First-principles data

- monoclinic CAsF5N2OSe2 in P21/c, cell parameters taken from CAsF5N2OS2: N12 conduction-band effective mass 4.74 m₀
- tetragonal SbAl4N2As3 in I-4m2: MS-PBEl volume 17.9 Å3/atom
- hexagonal Sc3YN2 in P63/mmc, (0001) plane strained biaxially by -1.2%: PBEsol calculated energy band gap 0.00 eV
- orthorhombic Bi2TeO6 in Aea2, (001) plane strained biaxially by -0.75%: r2SCAN volume 13.3 Å3/atom